formula  space group  system  functional  result  expt.
Ge2S  Cmcm  -  r2SCAN+D4  computed band gap 0.00 eV  -
Dy3Ag4Sn4  Immm  -  r²SCAN  energy of the cheapest swap of two unlike atoms 1.41 eV  -
AgHg2AlTe4  I-42m  (110) facet, against: water  r2SCAN+rVV10  semilocal ionisation energy 5.27 eV; semilocal electron affinity 4.73 eV  -
BeGa2GeN4  I-42m  -  r²SCAN  formation energy -0.68 eV per atom  -
Y2GeS  I4_1/amd  -  HSE06  computed band gap 0.00 eV  -
MgPd6Al8  R-3  (11-23) facet  r²SCAN  surface energy 1.32 J/m²  -
Hf3Al3C5  P63/mmc  -  PBEsol  bulk modulus 211 GPa  -
rock-salt RbBr  Fm-3m  -  r2SCAN+rVV10  bulk modulus 16 GPa  bulk modulus 13 GPa (NaCl structure, 298 K, adiabatic)